Calculated properties

compound & symmetry & system & method & remark & mean electron mass [electron masses] \\
\hline
monoclinic C$_4$Cl$_6$ & C2/m & - & rVV10 & doubtful & 1.50 \\
BaSbO3 & C2/m & +1.5% uniaxial strain along [001] & GGA-PBEsol & doubtful & 0.26 \\
K2NiF4-type Ca2SiO4 & I4/mmm & at 8 GPa & r²SCAN & - & 0.60 \\
cubic FrKLuAgCl$_6$ & F-43m & - & SCAN & - & 0.35 \\
monoclinic Sc$_5$GaN$_6$ & C2/m & (001) biaxial strain, ε = +1% & MS1 & doubtful & 0.33 \\
tetragonal Ba$_2$Ca$_2$AsBiS & I4mm & - & HSE & - & 0.26 \\
monoclinic Na$_2$YBiO$_4$ & P2/m & - & HSE & - & 0.47 \\
orthorhombic ordered NaIn$_{0.5}$Ga$_{0.5}$S$_2$ & Amm2 & - & LMBJ & - & 0.41 \\
Sr2CdZnO2Se2 & P3m1 & - & LAK & - & 0.24 \\
RbVCl6 & C2/m & - & r²SCAN & doubtful & 2.31 \\
CsScHgF6 & P312 & - & r²SCAN & - & 0.95 \\
monoclinic NaLiInSbS$_4$ & P2/m & - & r²SCAN & - & 0.45 \\